{"formula": "NiAs-type titanium monotelluride", "xc": "DFT-PBE", "formation energy [eV per atom]": -0.6}
{"formula": "CdZnTe2", "sg": "P3m1", "case": "-1.5% uniaxial strain along [11-20]", "xc": "DFT-PBE", "volume [Å³ per atom]": 33}